Computed values

At the PBEsol+SOC level, Cu1 F6 Hf1 (space group No. 148) shows a largest spin moment on one atom of 0.773 μB and a largest orbital moment on one atom, in size of 0.124 μB.

According to rev-vdW-DF2, Sn5SSe5Te4 (space group P3m1) (+1% biaxial strain in the (0001) plane) has a volume of 28.2 Å³/atom.

According to HISS, Mg3NbAu4 (space group P4/mmm) has a calculated band gap of 0.00 eV.

At the r²SCAN level, La2 Mn2 O5 (space group No. 55) (+3% shear strain between [001] and [010]) shows a largest spin moment on one atom of 3.858 μB, an energy relative to the unstrained cell of 2.446 meV/atom and a shear stress of 2.019 GPa.

According to r²SCAN, Hf3 O9 Pb2 Sn1 (space group No. 65) (on the lattice of Pb2SnTi3O9) has a mean distance to the nearest neighbour of 2.109 Å and a mean distance from the Hf site to its 6 nearest neighbours of 1.968 Å.

At the PBEsol level, Co1 Se1 (space group No. 166) (on the lattice of MnSe) shows a net moment of 0.00 μB/atom.

At the PET-OMAD-S (machine-learned potential) level, Ta3Sb4 (space group I4/mmm) shows an energy of formation of -0.01 eV/atom.

At the G0W0+BSE level, Cs2 F6 Si1 (space group No. 225) shows a binding energy of the lowest direct exciton of 1.655 eV and a refractive index at 589 nm with excitons of 1.423. When Cs2 F6 Si1 (Fm-3m) is measured, the refractive index is 1.391 (cubic, at 589 nm).

According to SevenNet-l3i5 (machine-learned potential), Co1 Ta8 (space group No. 139) (-3% biaxial strain in the (001) plane) has a volume of 17.1 Å³/atom.

According to HSE06, Hf3 Se9 Ta2 Te1 (space group No. 156) (remark: doubtful: it includes the strain energy of another functional's geometry) has an energy of formation of -1.20 eV/atom.

According to HSE06, MgCdHg2S4 (space group P4mm) has a calculated band gap of 0.00 eV.

At the r²SCAN level, Co1 Ir1 Sc1 Si1 (space group No. 216) shows a net moment of 0.25 μB/atom.

According to HSE06+D3, C₂H₈Cl₂N₄Se₂Zn (space group No. 2) has a calculated band gap of 4.69 eV.

At the r2SCAN+rVV10 level, Ni3 Pt2 Sn4 (space group No. 156) shows a volume of 17.2 Å³/atom.

According to GW (G₀W₀@HSE06), Ag2 Hf1 O6 W1 (space group No. 225) has a calculated smallest direct gap of 3.115 eV.

According to r²SCAN, Mg1 S4 V2 (space group No. 58) has an energy of formation of -1.25 eV/atom.